Computed values

Formula, Symmetry, Functional, net magnetic moment μ [μB per atom]
Co7Ag, "Fm-3m, No. 225", HSE, 1.80